Compound & System & Method & Remark & ¹⁷O quadrupolar coupling constant C_Q [MHz] & Electric field gradient asymmetry parameter \\
\hline
amorphous In-Ga-O with In:Ga = 3:1 & O atom (bonded to 4 In; 2.64 Å from the defect) at an O vacancy holding two H (charge +2; as one H on metal and a hydroxyl; the missing O was bonded to 3 In; nearest metals In at 1.8 Å, In at 2.2 Å, In at 2.3 Å, In at 3.7 Å and In at 3.7 Å) & r²SCAN & such values missed their lab check; a learned potential made the glass & 2.27 & 0.86 \\